| formula | case | method | remark | result |
|---|---|---|---|---|
| α-cristobalite SiO2(101) with 4.9 single silanols per nm² | C atom (in C4H14N3Sn; bonded to 3 H and N; one of 4 alike) of the adsorbed product of the step O-Sn(NMe2)3* + NH3 → O-Sn(NH2)(NMe2)2* + HNMe2 (earlier: Sn(NMe2)4 binds at O-H and loses NMe2 as HNMe2), coverage 0.61 per nm² | HSE06 ΔSCF on r²SCAN+rVV10 geometries | not checked against measurements; the product may have lower forms | C 1s core-level shift (CLS) referenced to C with 3 H and one N as bonded neighbors in the isolated Sn(NMe2)4 molecule 0.39 eV |
| hydroxylated monoclinic HfO2 (-111) facet with 2.3 terminal OH and 2.3 μ-OH groups per nm² | C atom (bonded to 2 F and C, and to O of the surface) of intact adsorbed hexafluorobutadiene, coverage 0.76 per nm² | HSE06 ΔSCF on r²SCAN+rVV10 geometries | not checked against measurements; a bond of the surface opens | C 1s binding energy minus that of C bonded to 2 F and C in gaseous C4F6 -0.52 eV |
| Ru(0001) surface with a monolayer of hydrogen adsorbed at fcc hollow sites | C atom (bonded to 3 H and C; one of 2 alike) of intact adsorbed 3-hexyne, coverage 0.99 per nm² | PBEsol ΔSCF on r²SCAN+rVV10 geometries | not checked against measurements; at best metastable, as a reacted form is lower; a bond of the surface opens | core-level C 1s binding-energy shift (relative to C bonded to 3 H and C in gaseous hexyne, after adding the adsorbate-free surface's work function) -1.00 eV |
| clean α-Al2O3(0001) | C atom (bonded to 3 F and C; one of 2 alike) of intact adsorbed hexafluoroacetylacetone (enol), coverage 0.73 per nm² | r²SCAN ΔSCF on r²SCAN+rVV10 geometries | not checked against measurements; at best metastable, as a reacted form is lower; a bond of the surface opens; less sure, as electrons probably drifted into a level that the hole pulls down | C 1s core-level shift with respect to the C atom of gaseous hexafluoroacetylacetone that is bonded to 3 F and C and lies 1.32, 1.34, 1.35 and 1.54 Å from its heavy neighbours -0.76 eV; final-state (screening) part of the C 1s shift (relative to C bonded to 3 F and C in gaseous Hhfac, 1.32, 1.34, 1.35 and 1.54 Å from its heavy neighbours) -1.19 eV |
| (2×1)-reconstructed Si(100) surface with one Si–NH2 and one Si–H per dimer, all Si–NH2 on the same side of the row | C atom (in C5H8O2; bonded to 3 H and C; one of 2 alike) of reacted acetylacetone (enol) (inserted into a surface Si-Si bond), coverage 0.85 per nm² | r²SCAN ΔSCF on r²SCAN+rVV10 geometries | not checked against measurements; other products may be lower | ΔEB(C 1s) relative to C bound to 3 H and C (non-H neighbor at 1.49 Å) in the free Hacac molecule -1.79 eV; initial-state part of the C 1s shift (relative to C bonded to 3 H and C in gaseous Hacac, 1.49 Å from its heavy neighbour) -0.49 eV; final-state (screening) part of the C 1s shift (relative to C bonded to 3 H and C in gaseous Hacac, 1.49 Å from its heavy neighbour) -1.30 eV |
| bare Mo(110) | C atom (bonded to H and 2 C, and to 2 Mo of the surface; one of 4 alike) of intact adsorbed Ru(EtCp)2, coverage 0.89 per nm² | PBEsol ΔSCF on r²SCAN+rVV10 geometries | not checked against measurements; partly dissociated, with a bond stretched by over 18% | C 1s binding energy shift relative to C bonded to H, 2 C and Ru in gas-phase Ru(EtCp)2 (1.43, 1.43 and 2.18 Å from its heavy neighbors), with the adsorbate-free surface's work function added -0.80 eV |
| beta-Si3N4 | substitutional O impurity at the N site complexed with a substitutional C impurity at the Si site (ON–CSi), charge -1, on the N site with 3 Si at 1.73 to 1.74 Å, atom: C with 3 N at 1.51 to 1.54 Å and 1 Si at 1.95 Å, part of the defect | r²SCAN ΔSCF | such values missed their lab check | C 1s binding energy minus that of carbon substituting for silicon in charge state 0 -4.03 eV; initial-state contribution to the C 1s core-level shift relative to substitutional C on the Si site in charge state 0 -4.02 eV; C 1s XPS shift due to final-state effects (referenced to carbon substituting for silicon in the 0 charge state) -0.01 eV |